DFT results

crystal; symmetry; case; theory; remark; result
ZnI2; P42/nmc; sheet, 3 layers; r2SCAN+D3(BJ); -; "mean nearest-neighbour (NN) spacing 2.623 Å; thickness excluding van der Waals radii 15.77 Å; average layer spacing d_avg 6.279 Å"
MgZn5O6; P-3m1; -; optB88-vdW; -; E_form -1.80 eV per atom
ordered AlAs₀.₅P₀.₅; P-4m2; -; PBEsol+D3(BJ); doubtful; "mean high-frequency relative permittivity 8.829; long-wavelength index of refraction (isotropic average) 2.971"
ZrTi₂ (10-10); P6/mmm; 8.1 Å thick film; DFT (PBEsol); -; DOS within ~0.2 eV of E_F 1.728 states/eV per atom
ordered Al₀.₇₅In₀.₂₅P; P-43m; -; rev-vdW-DF2; -; "calculated largest gap near E_F 1.729 eV; calculated energy gap between occupied and unoccupied states 1.729 eV"
Janus PtSSe; -; two-dimensional (2D) nanosheet, 1 monolayer; r2SCAN meta-GGA; doubtful: it includes the strain energy of another functional's geometry; E_form -0.43 eV per atom
SnSi₂N₄ (010); P2₁/m; 7.6 Å thick film; DFT (PBEsol); -; electron affinity χ 5.50 eV
2H-CrSe₂; -; neutral boron at an interstitial site (Bᵢ), 24-atom simulation cell, +1% equibiaxial strain parallel to (0001); HSE06 hybrid DFT; doubtful; M_tot per cell 1 μB
Sn₂Si₅; R3m; antimony-for-tin substitution (Sb_Sn) (site 1 of 4), 1 in every 12 substituted; r2SCAN meta-GGA; -; DOS within ~0.4 eV of E_F 0.161 states/eV per atom
AuCu₃Sn₄; C2; -; r2SCAN meta-GGA; -; DOS within ~0.4 eV of E_F 0.307 states/eV per atom
ordered Ga₀.₈Al₀.₂N (100); I-4; 10.6 Å thick film; DFT (PBEsol); -; "mean nearest-neighbour (NN) spacing 1.885 Å; film thickness measured between the outermost atomic centers 10.06 Å; shortest interatomic distance 1.803 Å"
NiCuAl; P3m1; cadmium-for-copper substitution (Cd_Cu), with 11.1% cadmium; DFT (PBE); -; "unit-cell edge length a 2.707 Å; c lattice constant 6.110 Å; average bond length at the dopant site (12 nearest neighbors) 2.730 Å; lattice volume change on a per-atom basis 2.820 %"